First-principles data

* Pt2AlCrO8 in Immm: r2SCAN meta-GGA field gradient Vzz (Al) 0.94 ×10²¹ V/m², field gradient's asymmetry (Al) 0.89, quadrupole coupling size (Al) 3.34 MHz, highest NQR line (Al) 0.898 MHz, field gradient Vzz (Cr) -6.56 ×10²¹ V/m², field gradient's asymmetry (Cr) 0.34
* Ce4MgTi3O12 in P-1: r2SCAN+U energy of formation -3.58 eV per atom
* Ca2Cu15Zn2 in R-3m: r2SCAN meta-GGA states at the Fermi level 0.36 per eV per atom
* Rb2Ce2USe6 in C2/m: r2SCAN+rVV10 calculated least direct gap 0.29 eV, calculated band gap with spin-orbit coupling 0.26 eV
* NbVMn4 in F-43m: r2SCAN meta-GGA (remark: metallic, and in good metals electrons carry most of the heat) bulk over shear modulus 1.20, longitudinal sound speed 5.33 km/s, transverse sound speed 3.34 km/s, mean sound speed 3.68 km/s, Debye temperature 457 K, minimum lattice thermal conductivity 1.2 W/(m K)
* Ni2RhGe in Fmmm: r2SCAN meta-GGA log moment slope with log volume 1.62, hydrostatic bulk modulus 214 GPa
* BaPtGa3 in Cmcm: r2SCAN meta-GGA mean Bader basin volume (Ba) 24.7 Å³, mean Bader basin volume (Pt) 26.7 Å³, mean Bader basin volume (Ga) 19.0 Å³
* Ti2Pd8As in Immm: r2SCAN meta-GGA mean Bader charge (Ti) 1.59 e, mean Bader charge (Pd) -0.42 e, mean Bader charge (As) 0.19 e